Calculated properties

## tellurium disulfide (C2, #5), +2.4% equibiaxial strain in (100)
HSE06+D3(BJ) results
theoretical VBM–CBM gap: 1.71 eV

## HfPtS$_3$Te (P3m1, #156)
HSE06+D3(BJ) results
theoretical VBM–CBM gap: 0.49 eV

## In$_2$Al$_2$As$_3$Sb (R3m, #160), +2% [1$\bar{1}$00] uniaxial strain
rev-vdW-DF2 results
theoretical VBM–CBM gap: 0.00 eV

## ZnHfN$_2$ (P3m1, #156)
LDA results
theoretical VBM–CBM gap: 2.22 eV

## CdHgSe2 (P3m1), 4 + 4 superlattice
HSE06 results
theoretical VBM–CBM gap: 0.42 eV

## CrB-type molybdenum monoboride, +1.6% equibiaxial strain in (001)
PBEsol results
theoretical VBM–CBM gap: 0.00 eV
experiment: unstrained MoB (β, Cmcm): band gap = 0 eV (metallic, no gap)

## Ti$_3$Ir$_2$ZnGaAl$_2$ (Amm2, #38)
LDA results
theoretical VBM–CBM gap: 0.00 eV

## K2TaSBr5 (I4mm)
vdW-DF3-opt1 results
theoretical VBM–CBM gap: 1.55 eV